Q: What does r2SCAN+rVV10 give for a parallel bilayer of GaSe with its upper layer shifted 1/6 of the cell's long diagonal from AbbA AbbA stacking (at -4% biaxial strain, sites lettered from the bottom, anions in capitals, AbbA BccB is at 1/3) (remark: not checked against measurements)?
A: The ΔE_stack w.r.t. AbbA BccB is 33.94 meV per unit cell, the van der Waals gap (distance between facing atomic planes) is 3.685 Å and the electrostatic potential difference (vacuum above minus vacuum below) is -2.2 mV.

Q: What does optB86b-vdW give for a parallel bilayer of GaS in AbbA AbbA stacking (-4% in-plane biaxial strain, sites labeled bottom to top, uppercase for anions and lowercase for cations) (remark: not checked against measurements)?
A: The ΔE_stack w.r.t. AbbA BccB is 54.33 meV per unit cell and the van der Waals gap (distance between facing atomic planes) is 3.695 Å.

Task: estimate the r2SCAN+rVV10 result for a bilayer of GaSe-type Ga2SSe (Se-Ga-Ga-S from the bottom) on GaSe in AbbA CaaC stacking (site letters run upward, cations lowercase and anions uppercase, layers constrained to equal in-plane lattice constants) (remark: not checked against measurements).
Answer: ΔE_stack w.r.t. AbbA BccB -0.27 meV per unit cell, van der Waals gap (distance between facing atomic planes) 3.320 Å, electrostatic potential difference (vacuum above minus vacuum below) -204.4 mV, ω_shear (rigid layers) 13.3 cm⁻¹, rigid-layer LBM frequency 25.4 cm⁻¹ and 2D electron density lost by the bottom layer to the top layer -0.58 ×10¹² cm⁻²

Task: estimate the rev-vdW-DF2 result for a bilayer of GaSe-type In2SSe (S-In-In-Se from the bottom) midway between AbbA BccB and AbbA CaaC stacking (sites lettered from the bottom, anions in capitals) (remark: not checked against measurements; sensitive to the choice of valence shells).
Answer: ΔE_stack w.r.t. AbbA BccB 20.85 meV per unit cell and van der Waals gap (distance between facing atomic planes) 3.111 Å

Q: What does rev-vdW-DF2 give for a bilayer of GaSe-type Ga2SSe (S-Ga-Ga-Se from the bottom) on GaSe-type Ga2SSe (Se-Ga-Ga-S from the bottom) in AbbA AbbA stacking (sites lettered from the bottom, anions in capitals) (remark: not checked against measurements; sensitive to the choice of valence shells)?
A: The ΔE_stack w.r.t. AbbA BccB is 69.57 meV per unit cell and the van der Waals gap (distance between facing atomic planes) is 3.755 Å.